{"compound": "interstitial H near the interfaces of ZrO2 over SiO2 on Si(001)", "system": "1.3 Å into the amorphous SiO2 from interface 1, the upper (001) face of Si against SiO2, bonded to 1 O at charge +1, bonded to 1 Si at charge -1", "method": "HSE06", "remark": "one site in one model; shallow levels aren't counted; its rebonding leaves an atom further out short of a bond; its depth differs with its charge", "ground-state charge state in the p-type limit (EF at the Si VBM) [e]": 1, "defect charge state with the Fermi level at the Si conduction band edge [e]": -1}
{"compound": "the reaction Cu(cod)* → Cu(cyclo[CH2CH2CHCHCH2CHCHCH])* + H* on Al/Cu-terminated η2-CuAl(001) (axes b < c < a)", "system": "cod: 1,5-cyclooctadiene", "method": "harmonic transition-state theory on optB88-vdW//rev-vdW-DF2", "remark": "the same calculation in rev-vdW-DF2 missed its lab check on barriers; the barrier may be too low, as DFT didn't follow the whole path", "log10 of the forward rate coefficient in s⁻¹ at 200 °C": 3.7, "log10 of the forward rate coefficient in s⁻¹ at 300 °C": 5.4, "log10 of the forward rate coefficient in s⁻¹ at 400 °C": 6.6, "lg(k_rev/s⁻¹) at 300 °C, site-normalised, unit coverages": 6.1}
{"compound": "heavily doped InSb (F-43m) with 3.12% substitution of Sb by Ge ([Ge] = 4.5×10²⁰ cm⁻³)", "system": "periodic dopant array, charge state q = 0, cell fixed to the undoped r2SCAN+rVV10 lattice, no SOC", "method": "LAK on r2SCAN geometries", "remark": "the same calculation in HSE06 missed its lab check", "blue shift of the absorption edge [eV]": 0.361, "optical (conductivity) effective mass of holes [m_e]": 0.381, "unscreened plasma energy ħω_p [eV]": 1.28}
{"compound": "diamond-cubic germanium", "system": "substitutional Ta atom, -1 charge state with 2 unpaired e⁻", "method": "r2SCAN + T-matrix", "remark": "not checked against measurements; leaves out scattering by the defect's spin or reorientation", "lowest phonon resonance frequency (sharp or broad resonance) in the scattering phase shifts [THz]": 1.9}
{"compound": "amorphous In-Ga-Zn oxide (In:Ga:Zn = 1:3:6)", "system": "H atom (of a hydroxyl; nearest O at 0.983 and 1.85 Å; its O has Zn at 1.98 Å (which has 4 O), Zn at 2.15 Å (5 O), In at 2.33 Å (6 O)) at interstitial H (charge +1; as a hydroxyl; nearest metals Zn at 2.4 Å, Zn at 2.4 Å, Zn at 2.5 Å, In at 2.8 Å and Ga at 2.8 Å)", "method": "HSE06 on r2SCAN geometries", "remark": "such values missed their lab check, which had only other elements; a learned potential made the glass; includes a lasting rearrangement of the glass", "²H quadrupole coupling constant C_Q [MHz]": 0.239, "asymmetry ηQ of the quadrupole coupling tensor": 0.05}
{"compound": "bare amorphous InGaZnO4", "system": "etch step NF3(g) → F (on 2 Zn) + NF2 (on 1 O) (NF3 breaking its N-F bond), 1.16 nm² cell", "method": "r2SCAN+rVV10", "remark": "one patch of a glass that a learned potential made", "zero-point contribution to the activation barrier measured from the adsorbed reactant [eV]": -0.03, "vibrational zero-point correction to the saddle-point energy relative to the infinitely separated reactants [eV]": 0.00, "ZPE correction to E_ads (before reaction) [eV]": 0.03, "zero-point energy correction to the reaction energy relative to the separated reactants [eV]": 0.02}
{"compound": "In-Ga-Zn oxide (amorphous, 3:1:1 metal atomic ratio)", "system": "O atom (of those within 4 Å) whose 1s level changes most at an O vacancy (charge +2)", "method": "LAK with a full core hole on r2SCAN geometries", "remark": "such values missed their lab check; a learned potential made the glass; some sites aren't minima in HSE06; some sites include a lasting rearrangement of the glass", "site-averaged O K-edge XANES onset energy (34 sites, 0.25 Mb cross-section criterion, 1 eV broadening, energy scale aligned with the measured ZnO peak) [eV]": 531.63, "O K-edge onset (σ = 0.25 Mb, 1 eV broadening, calibrated to expt. ZnO peak, min. of 34 sites) [eV]": 530.61, "photon energy at which the O K-edge absorption cross-section rises to 0.25 Mb (highest of 34 sites, 1 eV broadening, calibrated on the experimental ZnO peak) [eV]": 532.66, "1σ(E_onset) for O K-edge absorption over 34 sites [eV]": 0.50, "5-site average of the K-shell photoabsorption threshold Eth of O in a coordination environment of 2 In, 1 Ga and 1 Zn (0.25 Mb crossing, 1 eV smearing, calibrated to the experimental ZnO peak position) [eV]": 531.75}
{"compound": "As vacancy near the heterointerface of In0.5Ga0.5P grown pseudomorphically on GaAs(001)", "system": "GaAs side of interface 1, depth 7.7 Å, 4 Ga first neighbours", "method": "HSE06", "remark": "one site in one model; this method missed its lab check", "effective Hubbard correlation energy U of the defect at charge +2 [eV]": -0.32, "effective Hubbard correlation energy U of the defect at charge +1 [eV]": 0.98, "effective Hubbard correlation energy U of the defect at charge 0 [eV]": -0.14}
{"compound": "A-lanthanum oxide", "system": "complex formed by N at the O position and a H interstitial defect, charge -1, spin 1/2, on the O site with 6 La at a mean 2.73 Å, about C3v symmetry, nucleus: La with 6 O at 2.36 to 2.78 Å, 1 H at 2.38 Å and 1 N at 2.83 Å, 2.38 Å from the atom with the most spin, mean of 3 alike", "method": "HSE06", "remark": "this charge is never the stable one", "spin density integrated over the atom's Voronoi cell [electrons]": 0.061, "local p-channel spin population (PAW-sphere projection) [electrons]": 0.003, "d-orbital spin population in the atom's PAW sphere [electrons]": 0.035, "atomic f spin population ρf (PAW sphere) [electrons]": 0.011}
{"compound": "Zn-Ti co-doped wurtzite GaN with 16.7% Zn and 16.7% Ti on the cation sites", "system": "(0001) layer biaxially strained by 0%, one Ga32Zn8Ti8N48 quasirandom cell, no configurational averaging", "method": "PBEsol", "remark": "the same calculation in HSE06 missed its lab check", "computed electronic band gap (counting any defect levels) [eV]": 1.3}
{"compound": "α-cristobalite SiO2(101) surface with 4.9 single silanol groups per nm²", "system": "surface O atom (bonded to Si, and to Sb of the adsorbate; 0.4 Å below the adsorbate-free surface's top heavy atom) beside the adsorbed product of the step O-SbCl2* + H2O → O-SbCl(OH)* + HCl (earlier: SbCl3 binds at O-H and loses Cl as HCl), adsorbate coverage of 0.61 per nm²", "method": "HSE06 ΔSCF on r2SCAN+rVV10 geometries", "remark": "its lab check passed, but had no case like this; the product may have lower forms; less sure, as electrons probably drifted into a level that the hole pulls down", "BE(O 1s) relative to E_vac of the surface prior to adsorption (single-line experimental calibration) [eV]": 537.16, "O 1s relative binding energy (substrate line set to zero) [eV]": -0.79}
{"compound": "In-Ga-Zn oxide (amorphous, 1:4:1 metal atomic ratio)", "system": "In atom (bonded to 6 O; 3.59 Å from the defect) at interstitial H (charge -1; as a hydroxyl; nearest metals Ga at 2.5 Å, Zn at 2.7 Å, In at 2.7 Å, Ga at 3.0 Å and In at 3.0 Å)", "method": "HSE06 on r2SCAN geometries", "remark": "such values missed their lab check, which had only other elements; a learned potential made the glass; it may ionize in a larger cell; metals trap two of the electrons, and in HSE06 such forms are almost never as stable as charge +1; includes a lasting rearrangement of the glass", "C_Q (e²qQ/h) of ¹¹⁵In [MHz]": 279}